Computed values

DFT (r2SCAN) gives SrRh2Ge2 (I4/mmm) a 300 K resistivity of 8-nm-wide square nanowires from r2SCAN, corrected for spin-orbit interaction where applicable of 23.6 μΩ-cm, a r2SCAN Drude scattering time τ of electrons at 300 K, including any SOC correction of 19.5 fs, a Ziman resistivity ρ_e-ph at T = 77 K (r²SCAN plus SOC correction, if any) of 2.55 μΩ-cm, a plasma frequency (r2SCAN, with any SOC correction) of 4.07 eV, a r2SCAN phonon-limited temperature coefficient of resistivity α at 300 K with any correction for spin-orbit coupling of 0.358 % per K and a resistivity anisotropy ρ_max/ρ_min (r2SCAN, with any spin-orbit correction) of 1.86.
DFT (r2SCAN) predicts that the (100) surface of CaAg10Al2 (Immm) has a surface energy of 1.0 J m-2.
DFT (r2SCAN) predicts that Mg2CdTe3 (Cc) has a shear modulus μ of 14 GPa and an elastic modulus of 37 GPa.
DFT (r2SCAN) gives Ba4PtO6 (R-3c) a theoretical smallest valence-to-conduction band separation at the same k-point of 2.30 eV.